We ran Tersoff (force field) on Si5Ge3 [P1] and found that its ΔH_mix from the Ia-3 end members Si and Ge is 8.015 meV/atom.
When ordered Si0.125Ge0.875 [R3] is calculated with Tersoff (force field), the ΔH_mix from the Ia-3 end members Si and Ge is 3.708 meV/atom.
When ordered Si0.875Ge0.125 [R3] is calculated with Tersoff (force field), the ΔH_mix from the Ia-3 end members Si and Ge is 3.549 meV/atom.
When ordered Si0.75Ge0.25 [Cc] is calculated with PET-OMAD-S (machine-learned potential), the ΔH_mix from the Ia-3 end members Si and Ge is 10.30 meV/atom.